Calculations on Ba2MgSi2O7 (space group P-421m) with HSE06 yield a magnetic moment of 0.00 μ_B/atom.

Calculations on NaCdZn₂AlSe₅ (space group P2₁2₁2₁) with r2SCAN yield a shear modulus of 22 GPa and an E of 56 GPa.

Calculations on Li₆Cu₄Zn₄BeSi₅S₂₀ (space group I4̄) with r2SCAN yield a mean atomic volume of 18.3 Å3/atom.

With r2SCAN+U, we obtain for Bi2Ni6O9 (space group P-3) a shear modulus of 26 GPa and an E of 60 GPa.

Calculations on a (100) slab of AgFeS₂ (space group Pna2₁) (slab: large) with the study of adsorption in HSE06 (starting from r2SCAN's structures) yield an energy of adsorption of CO from the Heyd–Scuseria–Ernzerhof (HSE06) functional of -0.24 eV.

Calculations on LiCrF₆ (space group R3̄) with r2SCAN+U (remark: the magnetic order is undecided) yield a magnetic moment of 0.12 μ_B/atom.

With r2SCAN, we obtain for LaNi₂Ru₃ (space group P6/mmm) an average formation energy E_f for a vacancy set of 1.85 eV.

Calculations on YIr₃Sn₂ (space group Pmmn) with r2SCAN yield a mass per unit volume of 12.45 g cm⁻³, a crystal binding energy relative to isolated atoms of 5.82 eV per atom and an electronic DOS g(E_F) of 0.278 per eV per atom.